DFT results

## BaZnCl4 [Pbcn]
r2SCAN+rVV10 results
density: 3.42 g/cm³
energy above competing phases: -2 meV/atom
cohesive energy: 3.76 eV/atom